Simulation summary

Ru(acac)3* → Ru(acac)2* + acac* on H-precovered Ru(10-15) (8.9 H/nm²), 1.69 nm² cell, acac: acetylacetonate by harmonic transition-state theory on RPBE//rev-vdW-DF2 (remark: may be too fast, as any rise to the separated fragments isn't counted) => log10 γ (reaction probability per gas-phase collision with the surface, no blocking by the layer, 300 °C) -22.1